Calculated properties

SiO(ads) on Mo(110)
functional: RPBE//rev-vdW-DF2
remark: the same calculation in rev-vdW-DF2 missed its lab check on binding energies
harmonic free energy of adsorption at 10 Pa and 200 °C: -1.48 eV
harmonic free energy of adsorption at 10 Pa and 300 °C: -1.24 eV
harmonic free energy of adsorption at 10 Pa and 400 °C: -0.99 eV

C2H4(ads) on Ru(10-11)
functional: RPBE//rev-vdW-DF2
remark: the same calculation in rev-vdW-DF2 missed its lab check on binding energies
harmonic free energy of adsorption at 10 Pa and 200 °C: 0.42 eV
harmonic free energy of adsorption at 10 Pa and 300 °C: 0.67 eV
harmonic free energy of adsorption at 10 Pa and 400 °C: 0.92 eV

SiF2I2 adspecies on the Si termination of tetragonal MoSi2(112)
functional: rev-vdW-DF2
remark: this method missed its lab check on binding energies
harmonic free energy of adsorption at 10 Pa and 200 °C: 0.76 eV
harmonic free energy of adsorption at 10 Pa and 300 °C: 1.02 eV
harmonic free energy of adsorption at 10 Pa and 400 °C: 1.28 eV